r2SCAN+rVV10 gives HgBe2Te3 in Cc a shear modulus of 29 GPa and an E of 74 GPa.
DFT (r2SCAN) gives Ho₂O₇V₂ pyrochlore a shear modulus of 99 GPa and an E of 258 GPa.